Formula  Symmetry  Functional  Result
monoclinic IrFe₂Cl₈  Cm, monoclinic  r2SCAN+U+rVV10  spacing between the uppermost valence band and the next one of like spin 0.02 eV
tetragonal PtIr₃Y₂Si₄  P4̄m2, tetragonal  DFT-r2SCAN  formation energy per atom -1.1 eV per atom
tetragonal PdNi₄La₂As₃  P4̄m2, tetragonal  DFT-r2SCAN  average La Bader charge 1.57 e; average Ni Bader charge -0.12 e; average Pd Bader charge -0.52 e; average As Bader charge -0.71 e
antiperovskite NiFe₃N  -  DFT-r2SCAN  plasma energy 3.66 eV; root mean square (RMS) electron velocity on the Fermi surface 2.76 ×10⁵ m/s; ρ_0 × λ 11.1 ×10⁻¹⁶ Ω m²; degree of transport spin polarisation -8 %
YZn9Al2  I41/amd  DFT-r2SCAN  average Y Bader charge 1.67 e; average Zn Bader charge -0.40 e; average Al Bader charge 0.95 e
trigonal PaTlRbBr₆  P3̄1c, trigonal  r2SCAN+rVV10  Pa 5f electron count per atom (filled states) 1.8; centroid of the occupied Pa 5f PDOS (E_VBM = 0) -1.27 eV; Br 4p electron count per atom (filled states) 5.3; centroid of the occupied Br 4p PDOS (E_VBM = 0) -3.34 eV
orthorhombic GaPtCaSr  Amm2, orthorhombic  DFT-r2SCAN  principal EFG component V_zz at the Sr site -4.15 ×10²¹ V/m²; strontium electric field gradient (EFG) asymmetry parameter 0.44; size of the Sr NMR quadrupolar coupling C_Q 30.6 MHz; frequency of the uppermost Sr NQR line 5.02 MHz; principal EFG component V_zz at the Ca site -1.22 ×10²¹ V/m²; calcium electric field gradient (EFG) asymmetry parameter 0.05
cubic PdCo₄Hf  F4̄3m, cubic  DFT-HSE06  theoretical bandgap 0.0 eV
Ti2Au6Zn  C2/m  DFT-r2SCAN  3d-projected local density of states at the Fermi level per eV per titanium atom 1.17; 5d-projected local density of states at the Fermi level per eV per gold atom 0.060; 3d-projected local density of states at the Fermi level per eV per zinc atom 0.006
tetragonal GaRh₄La₂Sb₃  P4̄m2, tetragonal  DFT-r2SCAN  net spin moment μ_S from a spin-orbit calculation 0.57 μB per formula unit
ScPd2Au  Pmmn  DFT-r2SCAN  elastic modulus c11 242 GPa; elastic modulus c12 101 GPa; elastic modulus c13 115 GPa; elastic modulus c22 240 GPa; elastic modulus c23 117 GPa; elastic modulus c33 221 GPa
Cs4USe5  I4  r2SCAN+rVV10  valence-band separation E_v1 − E_v2 0.52 eV
cubic ZrY₇  Fm3̄m, cubic  DFT-r2SCAN  volume 32 Å^3/atom
tetragonal AgBaTeF  P4/nmm, tetragonal  r2SCAN+rVV10  valence-band separation E_v1 − E_v2 0.00 eV
orthorhombic Zn₃AuY₃  Imm2, orthorhombic  DFT-r2SCAN  ρλ along the worst axis 46.9 ×10⁻¹⁶ Ω m²; degree of transport spin polarisation 9 %
Sc2HfIr2  P-3m1  DFT-r2SCAN  plasma energy 4.39 eV; root mean square (RMS) electron velocity on the Fermi surface 5.33 ×10⁵ m/s; ρ_0 × λ 14.1 ×10⁻¹⁶ Ω m²; minimum unscreened plasma frequency 4.25 eV; highest plasma frequency ω_p in any direction 4.67 eV; ρλ product along the best axis 12.4 ×10⁻¹⁶ Ω m²